First-principles data

With HSE06 hybrid DFT, we obtain for GaAl$_{2}$P$_{3}$ in P3m1 a calculated lowest direct bandgap of 2.97 eV, a density of 2.93 g/cm^3 and a decomposition energy (negative if stable) of 2 meV per atom.